DFT results

Within r2SCAN+rVV10, Sn substituting for V in LiVSe2 (R3m) (1 in 7) is found to have a total magnetic moment per cell of 11 μ_B and a highest spin moment of any atom of 2.000 μ_B.